formula; space group; system; method; remark; specific surface energy [J/m2]
Hf4CN(0 1 0); #65; 7.6 Å film; LDA; doubtful: it includes the strain energy of another functional's geometry; 2.63